Simulation summary

[the study of adsorption in BEEF-vdW (on RPBE's structures)] Co4Al2CAs (No. 99), (001) slab, slab: large: spread of the adsorption energy of COOH over BEEF-vdW's ensemble = 0.26 eV, spread of the adsorption energy of HCOO over BEEF-vdW's ensemble = 0.27 eV, spread of the adsorption energy of COOH less that of HCOO over BEEF-vdW's ensemble = 0.23 eV
[DFT (r2SCAN)] GaCl2F (No. 71): bulk modulus = 26 GPa
[DFT (r2SCAN)] MoO3 (No. 161), (02-21) slab: surface energy = 0.58 J/m²
[DFT (r2SCAN)] TaPd12 (Im-3), (111) surface: work function = 4.93 eV
[DFT (r2SCAN)] TbCoSi3 (I4mm), (110) surface, no spin: surface energy = 1.54 J/m²
[r2SCAN+rVV10] Ca2Bi12Se21 (No. 148), (0001) slab: work function = 6.24 eV
[DFT (r2SCAN)] LiCu3AlSbO6 (No. 182), (11-21) slab (remark: may be polar): surface energy = 1.27 J/m²
[DFT (r2SCAN)] Gd2NH (No. 166), (10-17) slab: surface energy = 0.92 J/m²
[hybrid DFT (HSE06)] ThSiO4 (No. 88): calculated least direct gap = 6.84 eV, calculated band gap with spin-orbit coupling = 6.75 eV
[DFT (r2SCAN)] LaAg35 (No. 187), (10-10) slab: surface energy = 0.88 J/m²
[r2SCANh] KBa14Bi6In6IO42 (No. 148): formation energy = -2.07 eV per atom
[r2SCAN+rVV10] LiMg6GaTe8 (No. 216): bulk modulus = 35 GPa
[r2SCAN+rVV10] MgZnSi2N4 (Pc), (110) surface (remark: may be polar): surface energy = 2.57 J/m²
[hybrid DFT (HSE06)] Cs2MgSiS4 (No. 5): volume = 32.6 Å³ per atom
[hybrid DFT (HSE06)] Ag2GaAlO4 (No. 7): formation energy = -1.61 eV per atom
[DFT (r2SCAN)] Fe6GeSi (No. 187): volume = 11.9 Å³ per atom
[DFT (r2SCAN)] Mg3Zn8InTe12 (P1), (1-10) surface: surface energy = 0.28 J/m²
[hybrid DFT (HSE06)] BaTm2Se4 (No. 62) (remark: 4f levels left out): calculated band gap = 2.10 eV
[DFT (r2SCAN)] Ag2O3 (No. 43), (100) slab (remark: may be polar): surface energy = 0.91 J/m²
[DFT (r2SCAN)] Mn3InB (No. 221): magnetic moment = 2.01 μB per atom
[hybrid DFT (HSE06)] KBa5SiAsO2 (No. 26): calculated least direct gap = 0.58 eV, calculated band gap with spin-orbit coupling = 0.58 eV
[DFT (r2SCAN)] Mn3Rh2AuHg2 (No. 25): density = 11.83 g/cm³, energy above competing phases = 73 meV/atom, cohesive energy = 3.37 eV/atom, states at Fermi level = 0.53 per eV per atom
[DFT (r2SCAN)] Fe7Rh6 (No. 148): magnetic moment = 2.00 μB per atom
[r2SCAN+rVV10] CO2 (No. 62): hole self-trapping energy = 0.23 eV, depth of the self-trapped hole's level = 0.85 eV